Calculated properties

a-InGaZnO (In:Ga:Zn = 1:4:1), Ga atom (bonded to 4 O at 1.86 to 1.87 Å), defect-free, quenched sample 4
functional: r2SCAN
remark: such values missed their lab check; a learned potential made the glass
quadrupole coupling C_Q of ⁷¹Ga: 11.1 MHz
field-gradient asymmetry η: 0.43

a-In-Ga-O (cation ratio In:Ga = 1:2), Ga atom (bonded to 4 O; 3.57 Å from the defect) at interstitial H (charge -1; as H on metal; nearest metals Ga at 1.8 Å, In at 2.0 Å, In at 2.7 Å, Ga at 3.2 Å and In at 3.4 Å)
functional: HSE06 on r2SCAN geometries
remark: such values missed their lab check; a learned potential made the glass; usually not the lowest form at this charge
quadrupole coupling C_Q of ⁷¹Ga: 16.9 MHz

a-In-Ga-O (cation ratio In:Ga = 1:5), Ga atom (bonded to 4 O at 1.84 to 1.89 Å) (the 2nd highest in coupling of 3 such), defect-free, quenched sample 3
functional: r2SCAN
remark: such values missed their lab check; a learned potential made the glass
quadrupole coupling C_Q of ⁷¹Ga: 10.5 MHz
field-gradient asymmetry η: 0.87

a-InGaZnO (In:Ga:Zn = 2:3:1), Ga atom (bonded to 4 O; 3.60 Å from the defect) at an O vacancy (charge 0; the missing O was bonded to 1 In and 2 Ga; nearest metals Ga at 1.6 Å, In at 1.7 Å, Ga at 2.8 Å, Ga at 3.2 Å and Ga at 3.6 Å)
functional: LAK on r2SCAN geometries
remark: such values missed their lab check; a learned potential made the glass; includes a lasting rearrangement of the glass
quadrupole coupling C_Q of ⁷¹Ga: -15.4 MHz

amorphous Ga-Zn oxide (Ga:Zn = 1:1), Ga atom (bonded to 4 O; 3.55 Å from the defect) at an O vacancy with one H 3.9 Å away (charge -1; as H on metal; the missing O was bonded to 3 Ga; the metals nearest to the vacant site are Ga at 1.3 Å, Ga at 1.5 Å, Zn at 1.8 Å, Zn at 3.2 Å and Zn at 3.3 Å)
functional: r2SCAN
remark: such values missed their lab check; a learned potential made the glass; metals trap two of the electrons
quadrupole coupling C_Q of ⁷¹Ga: 16.3 MHz
field-gradient asymmetry η: 0.22

a-InGaZnO (In:Ga:Zn = 3:1:1), Ga atom (bonded to 4 O; 2.55 Å from the defect) at interstitial H (charge -1; as a hydroxyl; nearest metals Ga at 2.5 Å, In at 2.6 Å, In at 2.6 Å, Ga at 2.6 Å and In at 3.1 Å)
functional: LAK on r2SCAN geometries
remark: such values missed their lab check; a learned potential made the glass; metals trap two of the electrons, and in HSE06 such forms are almost never as stable as charge +1; the sign means little, as η is near 1
quadrupole coupling C_Q of ⁷¹Ga: -14.0 MHz

a-InGaZnO (In:Ga:Zn = 1:3:6), Ga atom (bonded to 4 O; 3.43 Å from the defect) at an O vacancy (charge 0; the missing O was bonded to 1 Ga and 3 Zn; nearest metals Zn at 1.5 Å, Ga at 2.2 Å, Zn at 2.4 Å, Zn at 2.6 Å and Ga at 3.1 Å)
functional: r2SCAN
remark: such values missed their lab check; a learned potential made the glass; it may ionize in a larger cell
quadrupole coupling C_Q of ⁷¹Ga: -14.0 MHz
field-gradient asymmetry η: 0.46

amorphous Ga2O3, Ga atom (bonded to 4 O; 3.21 Å from the defect) at an O vacancy with one H 2.1 Å away (charge -1; as H on metal; the missing O was bonded to 3 Ga; the metals nearest to the vacant site are Ga at 1.4 Å, Ga at 1.6 Å, Ga at 2.2 Å, Ga at 3.2 Å and Ga at 3.6 Å)
functional: r2SCAN
remark: such values missed their lab check; a learned potential made the glass; metals trap two of the electrons
quadrupole coupling C_Q of ⁷¹Ga: 11.4 MHz
field-gradient asymmetry η: 0.61

a-Ga-Zn-O (cation ratio Ga:Zn = 5:1), Ga atom (bonded to 5 O; 3.54 Å from the defect) at an O vacancy holding one H (charge +1; as H on metal; the missing O was bonded to 3 Ga; nearest metals Ga at 1.6 Å, Ga at 2.0 Å, Ga at 3.0 Å, Ga at 3.1 Å and Zn at 3.3 Å)
functional: r2SCAN
remark: such values missed their lab check; a learned potential made the glass; includes a lasting rearrangement of the glass
quadrupole coupling C_Q of ⁷¹Ga: 26.0 MHz
field-gradient asymmetry η: 0.40

a-Ga-Zn-O (cation ratio Ga:Zn = 2:1), Ga atom (bonded to 4 O at 1.80 to 1.90 Å), defect-free, quenched sample 7
functional: r2SCAN
remark: such values missed their lab check; a learned potential made the glass
quadrupole coupling C_Q of ⁷¹Ga: -13.1 MHz
field-gradient asymmetry η: 0.74

low-density amorphous InGaZnO4 (5.24 g/cm³), Ga atom (bonded to 5 O; 3.85 Å from the defect) at an O vacancy with one H 2.4 Å away (charge -1; as H on metal; the missing O was bonded to 1 Ga and 2 Zn; the metals nearest to the vacant site are Zn at 1.5 Å, Ga at 1.6 Å, Zn at 1.6 Å, Zn at 3.5 Å and Ga at 3.6 Å)
functional: LAK on r2SCAN geometries
remark: such values missed their lab check; a learned potential made the glass; metals trap two of the electrons, and in HSE06 such forms are almost never as stable as charge +1
quadrupole coupling C_Q of ⁷¹Ga: -8.5 MHz

a-In-Ga-O (cation ratio In:Ga = 1:1), Ga atom (bonded to 4 O at 1.81 to 1.89 Å), defect-free, quenched sample 7
functional: HSE06 on r2SCAN geometries
remark: such values missed their lab check; a learned potential made the glass
quadrupole coupling C_Q of ⁷¹Ga: 18.5 MHz